DFT results

## MgZrIrRh in F-43m, on the lattice of MgTiIrRh
TPSS results
density of states within about 0.2 eV of the Fermi energy: 0.199 states/eV per atom
Fermi velocity averaged over the Fermi surface: 4.859 10⁵ m/s

## Pd$_{3}$Zn in Pmmm, orthorhombic, keeping the Rh$_{3}$Zn lattice
HSE06 results
remark: doubtful: the average over energy may be far from the value at the Fermi level itself, and can even change the other way
density of states within about 0.2 eV of the Fermi energy: 0.423 states/eV per atom

## IrPd$_{7}$ in Fm$\bar{3}$m, cubic
HSE06 results
remark: doubtful
density of states within about 0.2 eV of the Fermi energy: 1.184 states/eV per atom

## Ni2B in P63/mmc, on the lattice of Pt2B
SCAN results
density of states within about 0.2 eV of the Fermi energy: 0.650 states/eV per atom

## 3R-tantalum diselenide, +3% [1$\bar{1}$00]/[11$\bar{2}$0] shear strain
TM results
density of states within about 0.2 eV of the Fermi energy: 0.780 states/eV per atom
Fermi velocity averaged over the Fermi surface: 2.687 10⁵ m/s

## HfTiN$_{2}$ in I4$_{1}$/amd, tetragonal
SOGGA results
density of states within about 0.2 eV of the Fermi energy: 0.366 states/eV per atom

## V$_{2}$ZrS$_{5}$Te in P3m1, trigonal
LDA results
density of states within about 0.2 eV of the Fermi energy: 0.684 states/eV per atom
spin polarization ratio near the Fermi energy: -31.11 %
largest atomic spin magnetic moment: 0.644 Bohr magnetons

## NbNiCo$_{4}$ in F$\bar{4}$3m, cubic
r²SCAN results
density of states within about 0.2 eV of the Fermi energy: 1.147 states/eV per atom
spin polarization ratio near the Fermi energy: -58.29 %
largest atomic spin magnetic moment: 1.775 Bohr magnetons

## CaLuTeSe in R3m, rhombohedral
HSE06 results
density of states within about 0.2 eV of the Fermi energy: 0.335 states/eV per atom
Fermi velocity averaged over the Fermi surface: 6.643 10⁵ m/s

## Ta$_{3}$Cu$_{2}$ in I4/mmm, tetragonal, under an applied pressure of 4 GPa
HSEsol results
density of states within about 0.2 eV of the Fermi energy: 0.440 states/eV per atom

## NbPtCu in P$\bar{6}$m2, hexagonal
r²SCAN results
density of states within about 0.2 eV of the Fermi energy: 0.656 states/eV per atom
Fermi velocity averaged over the Fermi surface: 5.162 10⁵ m/s
polarization-averaged intraband plasma energy: 6.207 eV
ħω_p,ab: 5.709 eV
c-axis Drude plasma frequency: 7.100 eV
orientation-averaged ρλ product: 7.786 10⁻¹⁶ Ω m²

## Hf2InN in R3m
AM05 results
density of states within about 0.2 eV of the Fermi energy: 0.375 states/eV per atom
Fermi velocity averaged over the Fermi surface: 4.652 10⁵ m/s

## VZrCN in I4$_{1}$md, tetragonal
PBEsol results
density of states within about 0.2 eV of the Fermi energy: 0.594 states/eV per atom
Hill shear modulus: 151.6 GPa
E$_{Hill}$: 382.0 GPa
single-crystal elastic constant C11: 563.5 GPa
single-crystal elastic constant C12: 123.6 GPa
single-crystal elastic constant C13: 123.3 GPa

## AuCuZnAl in F$\bar{4}$3m, cubic
mBEEF results
density of states within about 0.2 eV of the Fermi energy: 0.175 states/eV per atom
Fermi velocity averaged over the Fermi surface: 14.66 10⁵ m/s

## Bi2Ir in Fm-3m
r²SCAN results
density of states within about 0.2 eV of the Fermi energy: 0.517 states/eV per atom
Fermi velocity averaged over the Fermi surface: 7.774 10⁵ m/s
Hill shear modulus: 34.41 GPa
E$_{Hill}$: 93.39 GPa
single-crystal elastic constant C11: 181.8 GPa
single-crystal elastic constant C12: 72.48 GPa

## C49 hafnium digermanide, -1.5% biaxial strain parallel to (001)
LDA results
density of states within about 0.2 eV of the Fermi energy: 0.270 states/eV per atom